Computed values

Q: What does DFT (r2SCAN) give for indium tin bismuth antimonide (In$_4$Sn$_4$Bi$_3$Sb) in P3m1?
A: The ΔH$_f$ is 0.0 eV/atom.

Q: What does DFT (r2SCAN) give for La2PAs in R-3m?
A: The ΔH$_f$ is -1.8 eV/atom.

Task: estimate the DFT (r2SCAN) result for the Co-Cu-Al compound Co$_5$CuAl$_6$ in Cmmm (remark: doubtful: it includes the strain energy of another functional's geometry).
Answer: ΔH$_f$ -0.5 eV/atom

Q: What does SevenNet-l3i5 (machine-learned potential) give for ordered Sr$_{0.5}$Ca$_{1.5}$AuO$_2$Cl in Pm?
A: The ΔH$_f$ is -2.1 eV/atom.

Task: estimate the hybrid DFT (HSE06) result for the Ba-Cu-Bi compound BaCuBi in I4$_1$md (remark: doubtful: it includes the strain energy of another functional's geometry).
Answer: ΔH$_f$ -0.7 eV/atom

Task: estimate the PET-OMat-S (machine-learned potential) result for Pb8Mg2TeS5Se4 in Amm2.
Answer: ΔH$_f$ -0.6 eV/atom

Task: estimate the PET-OMat-S (machine-learned potential) result for lanthanum hafnium arsenide (LaHfAs$_2$) in R-3m.
Answer: ΔH$_f$ -1.3 eV/atom

Q: What does DFT (r2SCAN) give for trirutile Li$_2$GeF$_6$?
A: The ΔH$_f$ is -3.0 eV/atom.

Task: estimate the DFT (PBEsol) result for Hf$_7$C$_2$N$_5$ in I4/mmm.
Answer: ΔH$_f$ -1.7 eV/atom

Q: What does DFT (PBEsol) give for ordered BeHg$_{0.5}$Zn$_{0.5}$Se$_{0.5}$Te$_{1.5}$ in Pmm2?
A: The ΔH$_f$ is -0.3 eV/atom.

Task: estimate the DFT (r2SCAN) result for the Fe-Pt-Ni compound Fe$_2$PtNi in R-3m.
Answer: ΔH$_f$ 0.0 eV/atom

Q: What does rev-vdW-DF2 give for InSbS in Cm?
A: The ΔH$_f$ is -0.3 eV/atom.

Task: estimate the DFT (PBEsol) result for lead gallium fluoride (PbGaF$_5$) in C2/c.
Answer: ΔH$_f$ -2.5 eV/atom

Task: estimate the WC result for strontium palladium zinc silicide (Sr$_2$Pd$_3$ZnSi$_4$) in P-4m2.
Answer: ΔH$_f$ -0.7 eV/atom

Q: What does DFT (r2SCAN) give for Hg2ZnCd7S4Se6 in Cm?
A: The ΔH$_f$ is -0.7 eV/atom.

Task: estimate the r²SCAN+D3(BJ) result for Ca$_2$MgAsSb in Cmc2$_1$.
Answer: ΔH$_f$ -1.2 eV/atom

Task: estimate the DFT (r2SCAN) result for barium silver vanadium sulfide (BaAg$_2$VS$_4$) in I222 (remark: doubtful: it includes the strain energy of another functional's geometry).
Answer: ΔH$_f$ -1.1 eV/atom

Q: What does DFT-LDA give for Ag2Cu7 in Immm (remark: doubtful: it includes the strain energy of another functional's geometry)?
A: The ΔH$_f$ is 0.1 eV/atom.

Task: estimate the r²SCAN+D4 result for InGa$_3$N$_3$As in Cm.
Answer: ΔH$_f$ -0.2 eV/atom

Q: What does r²SCAN+SOC give for ScAuIn in P-6m2 (remark: doubtful: it includes the strain energy of another functional's geometry)?
A: The ΔH$_f$ is -0.7 eV/atom.

Q: What does DFT-LDA give for zirconium gallium nitride (Zr$_3$GaN) in Cmcm (remark: doubtful: it includes the strain energy of another functional's geometry)?
A: The ΔH$_f$ is -1.3 eV/atom.

Task: estimate the r²SCAN+rVV10 result for the Mg-Ir-Ag compound Mg$_3$Ir$_2$Ag in P4/mmm.
Answer: ΔH$_f$ -0.3 eV/atom

Q: What does DFT (r2SCAN) give for ordered ZnSiP$_{0.5}$Sb$_{1.5}$ in C2 (remark: doubtful: it includes the strain energy of another functional's geometry)?
A: The ΔH$_f$ is -0.1 eV/atom.

Q: What does hybrid DFT (HSE06) give for Ti$_6$C$_2$O in P4$_2$/mnm (remark: doubtful: it includes the strain energy of another functional's geometry)?
A: The ΔH$_f$ is -1.2 eV/atom.

Q: What does hybrid DFT (HSE06) give for YInO3 in Pnma?
A: The ΔH$_f$ is -2.6 eV/atom.

Task: estimate the rSCAN result for the Ta-W-Sn compound Ta$_2$WSn in Ama2 (remark: doubtful: it includes the strain energy of another functional's geometry).
Answer: ΔH$_f$ 0.0 eV/atom

Task: estimate the DFT (r2SCAN) result for IrO3 in R-3c.
Answer: ΔH$_f$ -0.6 eV/atom

Task: estimate the hybrid DFT (HSE06) result for TiTa2Ru5Al2 in P4/mmm (remark: doubtful: it includes the strain energy of another functional's geometry).
Answer: ΔH$_f$ -0.9 eV/atom

Q: What does MACE-MPA-0+D3(BJ) (machine-learned potential) give for magnesium lead iodide (MgPb$_2$I$_6$) in C2/m?
A: The ΔH$_f$ is -1.1 eV/atom.

Task: estimate the hybrid DFT (HSE06) result for Au4Cu3 in I4/mmm (remark: doubtful: it includes the strain energy of another functional's geometry).
Answer: ΔH$_f$ 0.0 eV/atom

Q: What does DFT (r2SCAN) give for the Li-La-Sn compound LiLaSn$_2$ in Cmcm?
A: The ΔH$_f$ is -0.7 eV/atom.

Task: estimate the TM result for CuIn2Se3Cl in Cm (remark: doubtful: it includes the strain energy of another functional's geometry).
Answer: ΔH$_f$ -0.5 eV/atom